Formula, Symmetry, Method, Calculated bandgap [eV]
Cd₆SSe₂Te₃, "P3m1, trigonal", LDA (VWN), 0.00